DFT (r2SCAN) run on Fe5Ni3 [Cmmm], (221) surface, ending in FeNi over Fe3Ni finished: specific surface energy = 2.33 J/m2